Simulation summary

A neutral Ge vacancy (site 2 of 2) in GeSiC3 [Cm] (50 atoms per supercell) was studied in DFT-LDA, where its DOS near EF (about ±0.4 eV) equals 0.124 states/eV per atom.